First-principles data

crystal; space group; theory; work function [eV]
(110)-oriented V5B6 surface; #51; r2SCAN meta-GGA; 4.66
(013)-oriented TaW4 surface; #12; r2SCAN meta-GGA; 4.55